Simulation summary

Ba2IrRhSn4 (space group Amm2) by r2SCAN => average QTAIM charge of Ba 1.24 e, average QTAIM charge of Rh -1.04 e, average QTAIM charge of Ir -1.40 e, average QTAIM charge of Sn -0.01 e
O9PaRb3U2 (space group P-3m1) by r2SCAN => average QTAIM charge of Rb 0.84 e, average QTAIM charge of Pa 2.96 e, average QTAIM charge of U 2.81 e, average QTAIM charge of O -1.23 e
MoSe4Te4W3 (space group P3m1) by r2SCAN+rVV10 => average QTAIM charge of W 1.03 e, average QTAIM charge of Mo 0.63 e, average QTAIM charge of Te -0.32 e, average QTAIM charge of Se -0.61 e
In2YZr (space group Cmmm) by r2SCAN => average QTAIM charge of Y 1.30 e, average QTAIM charge of Zr 0.85 e, average QTAIM charge of In -1.08 e
InZn28 (space group I-43m) by r2SCAN => average QTAIM charge of Zn -0.01 e, average QTAIM charge of In 0.24 e
CrCs2RhS4 (space group C2/c) by r2SCAN+rVV10 => average QTAIM charge of Cs 0.81 e, average QTAIM charge of Cr 1.24 e, average QTAIM charge of Rh 0.27 e, average QTAIM charge of S -0.79 e
Br5Rb2Sb (space group I4mm) by r2SCAN+rVV10 => average QTAIM charge of Rb 0.87 e, average QTAIM charge of Sb 1.36 e, average QTAIM charge of Br -0.62 e
Mn2Ni9In (space group P4/mmm) by r2SCAN => average QTAIM charge of Mn 0.68 e, average QTAIM charge of Ni -0.21 e, average QTAIM charge of In 0.53 e